Crystal; Symmetry; Case; Method; Remark; Result
monoclinic CrBr2; C2/m; pressurized to 1.5 GPa; LDA (VWN); not the ground state; net magnetic moment μ 1.33 Bohr magnetons per atom
trigonal HfSSe; P3m1; -; vdW-DF-cx; -; volume 23.0 A^3/atom
Ga3P2As; P3m1; +0.75% uniaxial strain along [0001]; r²SCAN; -; calculated smallest direct gap 1.867 eV
monoclinic Mg3Zn5S4Se4; Pm; -; HSE06@PBE; -; calculated band gap 2.93 eV
Ga3AsP2O12; C2; +1.6% biaxial strain in the (001) plane; CHGNet 0.3.0 (machine-learned potential); -; volume 14.4 A^3/atom
rhombohedral MgCdSn2O6; R3; under biaxial strain of +3% in the (0001) plane; GGA-PBE; -; "elastic strain energy 20.67 meV per atom; average in-plane stress (tensile positive) 8.720 GPa"
monoclinic Ge2BiSb3Te8; Pm; -; r2SCAN+rVV10; -; volume 30.7 A^3/atom
orthorhombic YbNbO4; Cmmm; -; MACE-MPA-0 (machine-learned potential); -; E_form -2.64 eV per atom